Y2Sc3O7 (yttrium scandium oxide) [C2/m]
functional: r²SCAN
ΔE_f: -3.74 eV per atom

Mg2ZnN2 (magnesium zinc nitride) [I4/mmm]
functional: r²SCAN
ΔE_f: -0.67 eV per atom

ScAlN2 [R-3m]
functional: r2SCAN+rVV10
ΔE_f: -1.80 eV per atom

CaLaO2 (calcium lanthanum oxide) [I41/amd]
functional: r²SCAN
ΔE_f: -3.02 eV per atom